Q: What does TASK give for ZnSnF6 (zinc hexafluorostannate) (R-3) ((0001) biaxial strain, ε_∥ = +3%, ε_⊥ = 0)?
A: The calculated VBM–CBM gap is 6.0 eV.

Q: What does PBEsol give for Be2Ge2P3Sb (C2)?
A: The calculated VBM–CBM gap is 0.3 eV.